| compound | system | method | remark | ground-state QTAIM charge of C [e] | Bader charge on core-ionised C, counting the hole's positive charge [e] | adsorbate Bader electron gain in the core-hole state (overstates charge transfer) |
|---|---|---|---|---|---|---|
| non-crystalline SiO2 carrying 4.1 Si-CH3 terminations per nm² of surface | C atom (in a molecule with no bond to the surface; bonded to 2 H, C and P) of intact adsorbed BuPO3H2, at a coverage of 0.69/nm² | r2SCAN on r2SCAN+rVV10 geometries | one small patch, and a learned potential made the glass | -0.62 | -1.36 | 0.06 |